An O atom (bonded to 1 In, 1 Ga and 2 Zn at 1.90 to 2.16 Å) in amorphous indium gallium zinc oxide with an atomic ratio of In:Ga:Zn = 3:1:1 (quenched, defect-free, sample ID 1) was studied in HSE06 on r²SCAN geometries (remark: such values missed their lab check; a learned potential made the glass), where its ¹⁷O C_Q equals 1.58 MHz.
Within HSE06 on r²SCAN geometries, an O atom (bonded to 3 In and 1 Ga; 3.32 Å from the defect) at interstitial H (charge -1; as H on metal; nearest metals In at 1.8 Å, In at 1.9 Å, In at 2.6 Å, Zn at 3.2 Å and In at 3.6 Å) in InGaZnO<sub>4</sub> (amorphous, quench rate = 270 K/ps) (remark: such values missed their lab check; a learned potential made the glass; usually not the lowest form at this charge) is found to have a ¹⁷O C_Q of -2.75 MHz.
Within LAK on r²SCAN geometries, an O atom (bonded to 2 In and 1 Ga; 3.04 Å from the defect) at an O vacancy holding one H (charge -1; as H on metal; the missing O was bonded to 4 In; nearest metals In at 1.9 Å, In at 2.0 Å, In at 2.3 Å, In at 2.3 Å and Ga at 3.5 Å) in amorphous In-Ga-Zn oxide (In:Ga:Zn = 3:1:2) (remark: such values missed their lab check; a learned potential made the glass; metals trap two of the electrons, and in HSE06 such forms are almost never as stable as charge +1) is found to have a ¹⁷O C_Q of 3.92 MHz.
An O atom (bonded to 4 In; 3.25 Å from the defect) at interstitial H (charge -1; as a hydroxyl; nearest metals Ga at 2.3 Å, In at 2.7 Å, Ga at 2.9 Å, In at 2.9 Å and Ga at 2.9 Å) in amorphous indium gallium zinc oxide with an atomic ratio of In:Ga:Zn = 2:2:1 was studied in r2SCAN meta-GGA (remark: such values missed their lab check; a learned potential made the glass; metals trap two of the electrons, and in HSE06 such forms are almost never as stable as charge +1), where its ¹⁷O C_Q equals 3.44 MHz and its η<sub>Q</sub> equals 0.15.
An O atom (bonded to 3 In and 1 Ga at 1.94 to 2.27 Å) in amorphous indium gallium zinc oxide with an atomic ratio of In:Ga:Zn = 2:1:1 (quenched, defect-free, sample ID 6) was studied in HSE06 on r²SCAN geometries (remark: such values missed their lab check; a learned potential made the glass), where its ¹⁷O C_Q equals -2.41 MHz.
An O atom (bonded to 3 In and 1 Zn; 2.53 Å from the defect) at interstitial H (charge -1; as a hydroxyl; nearest metals In at 2.2 Å, Zn at 2.4 Å, Zn at 2.5 Å, In at 2.5 Å and In at 2.9 Å) in amorphous indium gallium zinc oxide with an atomic ratio of In:Ga:Zn = 5:1:6 was studied in HSE06 on r²SCAN geometries (remark: such values missed their lab check; a learned potential made the glass; metals trap two of the electrons, and in HSE06 such forms are almost never as stable as charge +1; includes a lasting rearrangement of the glass), where its ¹⁷O C_Q equals 2.68 MHz.
An O atom (bonded to 2 Ga and 2 Zn; 3.36 Å from the defect) at an O vacancy (charge +2; the missing O was bonded to 2 Ga and 2 Zn; nearest metals Zn at 1.6 Å, Zn at 2.1 Å, Ga at 2.4 Å, Ga at 2.9 Å and Zn at 3.1 Å) in Ga-Zn-O in the amorphous phase (Ga:Zn at. ratio 1:2) was studied in r2SCAN meta-GGA (remark: such values missed their lab check; a learned potential made the glass; includes a lasting rearrangement of the glass), where its ¹⁷O C_Q equals -2.63 MHz and its η<sub>Q</sub> equals 0.39.
Within HSE06 on r²SCAN geometries, an O atom (neighbours Ga at 1.82 Å (which has 4 O), Ga at 1.91 Å (4 O), Ga at 2.06 Å (6 O); 2.67 Å from the defect) at an O vacancy (charge 0; the missing O was bonded to 3 Ga; nearest metals Ga at 1.6 Å, Ga at 1.6 Å, Ga at 2.3 Å, Ga at 3.3 Å and Ga at 3.7 Å) in Ga-Zn-O in the amorphous phase (Ga:Zn at. ratio 5:1) (remark: such values missed their lab check; a learned potential made the glass) is found to have a ¹⁷O C_Q of 5.57 MHz and a η<sub>Q</sub> of 0.37.
An O atom (bonded to 2 In and 1 Ga; 3.65 Å from the defect) at an O vacancy (charge 0; the missing O was bonded to 2 In and 1 Ga; nearest metals In at 1.8 Å, In at 2.3 Å, Ga at 3.0 Å, Ga at 3.1 Å and Ga at 3.3 Å) in In-Ga-O in the amorphous phase (In:Ga at. ratio 1:1) was studied in HSE06 on r²SCAN geometries (remark: such values missed their lab check; a learned potential made the glass), where its ¹⁷O C_Q equals 6.08 MHz.
Within LAK on r²SCAN geometries, an O atom (bonded to 3 In and 1 Zn; 2.42 Å from the defect) at an O vacancy (charge 0; the missing O was bonded to 2 In and 2 Zn; nearest metals In at 1.5 Å, Zn at 1.9 Å, In at 2.6 Å, Zn at 3.0 Å and Zn at 3.0 Å) in amorphous In-Zn oxide (In:Zn = 1:2) (remark: such values missed their lab check; a learned potential made the glass; the sign means little, as η is near 1) is found to have a ¹⁷O C_Q of 2.38 MHz.
An O atom (bonded to 2 In, 1 Ga and 1 Zn at 1.90 to 2.17 Å) in amorphous indium gallium zinc oxide with an atomic ratio of In:Ga:Zn = 2:1:3 (quenched, defect-free, sample ID 2) was studied in HSE06 on r²SCAN geometries (remark: such values missed their lab check; a learned potential made the glass), where its ¹⁷O C_Q equals -1.58 MHz.
An O atom (bonded to 2 In and 2 Zn; 3.95 Å from the defect) at interstitial H (charge -1; as a hydroxyl; nearest metals In at 2.3 Å, Zn at 2.4 Å, Zn at 2.5 Å, Zn at 2.5 Å and Zn at 2.6 Å) in In-Zn-O in the amorphous phase (In:Zn at. ratio 1:5) was studied in HSE06 on r²SCAN geometries (remark: such values missed their lab check; a learned potential made the glass; metals trap two of the electrons, and in HSE06 such forms are almost never as stable as charge +1), where its ¹⁷O C_Q equals -2.50 MHz.
An O atom (neighbours Zn at 2.02 Å (which has 4 O), In at 2.18 Å (6 O), In at 2.19 Å (5 O), In at 2.23 Å (6 O); 2.67 Å from the defect) at interstitial H (charge -1; as H on metal; nearest metals Zn at 1.7 Å, Zn at 1.8 Å, In at 2.2 Å, Zn at 3.3 Å and Zn at 3.3 Å) in In-Zn-O in the amorphous phase (In:Zn at. ratio 1:1) was studied in HSE06 on r²SCAN geometries (remark: such values missed their lab check; a learned potential made the glass; usually not the lowest form at this charge; includes a lasting rearrangement of the glass), where its ¹⁷O C_Q equals 2.01 MHz and its η<sub>Q</sub> equals 0.57.
An O atom (bonded to 1 In and 2 Zn; 2.57 Å from the defect) at interstitial H (charge -1; as a hydroxyl; nearest metals Zn at 2.4 Å, Ga at 2.4 Å, Zn at 2.6 Å, Ga at 2.9 Å and Zn at 3.2 Å) in amorphous In-Ga-Zn oxide (In:Ga:Zn = 1:3:6) was studied in HSE06 on r²SCAN geometries (remark: such values missed their lab check; a learned potential made the glass; it may ionize in a larger cell; metals trap two of the electrons, and in HSE06 such forms are almost never as stable as charge +1), where its ¹⁷O C_Q equals 3.87 MHz.
An O atom (bonded to 3 In and 1 Ga; 2.92 Å from the defect) at an O vacancy holding one H (charge -1; as H on metal; the missing O was bonded to 4 In; nearest metals In at 1.7 Å, In at 1.9 Å, In at 2.2 Å, In at 3.1 Å and In at 3.7 Å) in amorphous indium gallium zinc oxide with an atomic ratio of In:Ga:Zn = 10:1:1 was studied in r2SCAN meta-GGA (remark: such values missed their lab check; a learned potential made the glass; it may ionize in a larger cell; metals trap two of the electrons, and in HSE06 such forms are almost never as stable as charge +1), where its ¹⁷O C_Q equals 2.82 MHz and its η<sub>Q</sub> equals 0.17.
Within HSE06 on r²SCAN geometries, an O atom (bonded to 4 In at 2.11 to 2.28 Å) in In-Ga-O in the amorphous phase (In:Ga at. ratio 3:1) (quenched, defect-free, sample ID 4) (remark: such values missed their lab check; a learned potential made the glass) is found to have a ¹⁷O C_Q of -2.08 MHz.